Formula	Symmetry	System	Theory	Remark	Result
YZrRh2	Fm-3m	(331) facet	DFT-r2SCAN	-	work function 3.32 eV
CdZrO3	R-3	-	DFT-HSE06	-	calculated least direct gap 4.98 eV
Na3PoF	Pm-3m	-	DFT-HSE06	-	calculated band gap 2.26 eV
Y9Hf10N20	P-3m1	(0001) facet	DFT-r2SCAN	-	work function 4.67 eV
Cs3Ta2As4O12Cl	C2/m	-	DFT-r2SCAN	-	magnetic moment 0.00 μB/atom
LiZr3Al2N	Fd-3m	-	DFT-r2SCAN	the magnetic order is undecided	magnetic moment 0.07 μB/atom
CsAlI4	Pnma	-	r2SCAN+rVV10	-	magnetic moment 0.00 μB/atom
Pd3CuAs8	R-3	interstitial H atom (H_{i})	r2SCAN+rVV10	-	binding energy of one added H atom -0.59 eV; volume that one added H atom takes up 7.7 Å³; change of the cell's net moment with one H atom added 0.00 μB